We ran HSE06 on an Au substitutional on Hf (Au_Hf) in a-HfO₂ (mean across sites) (remark: this method failed its lab check; a learned potential made the glass) and found that its acceptor ionization energy (0/−) is 0.91 eV, its Ec − ε(0/−) is 4.71 eV, its ε(−/2−) − Ev is 2.94 eV, its Ec − ε(−/2−) is 2.68 eV, its ε(2−/3−) − Ev is 2.65 eV and its Ec − ε(2−/3−) is 2.97 eV.
We ran HSE06 on a Si substitutional on Sn (Si_Sn) in a-SnO₂ (mean across sites) (remark: this method failed its lab check; a learned potential made the glass) and found that its ε(+/0) − Ev is 0.85 eV and its donor ionization energy (+/0) is 1.45 eV.
We ran r²SCAN on a Pb substitutional on Al (Pb_Al) in a-LaAlO₃ (mean across sites) (remark: the same calculation in HSE06 failed its lab check; a learned potential made the glass) and found that its ε(+/0) − Ev is 1.43 eV, its acceptor ionization energy (0/−) is 1.19 eV and its ε(+/−) − Ev is 1.31 eV.
We ran HSE06 on interstitial Ca (Caᵢ) in a-La₂O₃ (mean across sites) (remark: this method failed its lab check; a learned potential made the glass; the carrier often lies away from the defect) and found that its ε(2+/0) − Ev is 4.10 eV and its Ec − ε(2+/0) is 0.67 eV.
When a Zr substitutional on Sc (Zr_Sc) in a-Sc₂O₃ (mean across sites) is calculated with HSE06 (remark: this method failed its lab check; a learned potential made the glass), the ε(+/0) − Ev is 4.76 eV, the donor ionization energy (+/0) is 0.72 eV, the acceptor ionization energy (0/−) is 5.05 eV and the Ec − ε(0/−) is 0.43 eV.
When Au on Si's site in amorphous Si2N2O (mean over sites) is calculated with HSE06 (remark: this method failed its lab check in oxides; a learned potential made the glass), the ε(−/2−) − Ev is 2.43 eV and the Ec − ε(−/2−) is 2.25 eV.
When Cl on O's site in amorphous TiO2 (mean over sites) is calculated with r²SCAN (remark: the same calculation in HSE06 failed its lab check; a learned potential made the glass), the ε(+/0) − Ev is 2.93 eV, the acceptor ionization energy (0/−) is 2.84 eV and the ε(+/−) − Ev is 2.88 eV.
When interstitial Na (Naᵢ) in a-Al₂HfO₅ (mean across sites) is calculated with HSE06 (remark: this method failed its lab check; a learned potential made the glass; the carrier often lies away from the defect), the ε(+/0) − Ev is 5.15 eV and the donor ionization energy (+/0) is 0.58 eV.